AuPN2 (space group #122) by r2SCAN meta-GGA → ΔE_f 0.15 eV atom⁻¹
LaZnSn (space group #194) by r2SCAN meta-GGA → atomic volume 26.3 Å³ per atom
beta-Mn-type Mo3Al2C by DFT-LDA → theoretical density 7.54 g/cm³, energy relative to competing phases 59 meV atom⁻¹, electronic DOS g(E_F) 0.63 per eV per atom
Hf5Sb3 (space group #193) by r2SCAN meta-GGA → ΔE_f -0.49 eV atom⁻¹